{"compound": "InGa2AlP4", "space_group": "Pm", "system": "+2% uniaxial strain along [001]", "method": "GFN1-xTB (tight binding)", "energy relative to the unstrained structure [meV atom⁻¹]": 2.717, "uniaxial stress (+ tensile, − compressive) [GPa]": 1.933}
{"compound": "ZrW2MoN4", "space_group": "P2/m", "system": "+1.6% uniaxial strain along [100], other dimensions held", "method": "DFT (PBEsol)", "energy relative to the unstrained structure [meV atom⁻¹]": 4.278, "uniaxial stress (+ tensile, − compressive) [GPa]": 8.467}
{"compound": "KLaRu2O6", "space_group": "Amm2", "system": "+4.5% biaxial strain in the (001) plane", "method": "MACE-MPA-0+D3(BJ) (machine-learned potential)", "energy relative to the unstrained structure [meV atom⁻¹]": 40.12, "average in-plane stress (σxx + σyy)/2 (tensile > 0) [GPa]": 11.50}
{"compound": "Ti3CoPd2Ge3", "space_group": "Amm2", "system": "-1% uniaxial strain along [001]", "method": "PET-MAD-S 1.6 (machine-learned potential)", "energy relative to the unstrained structure [meV atom⁻¹]": 0.777, "uniaxial stress (+ tensile, − compressive) [GPa]": -1.731}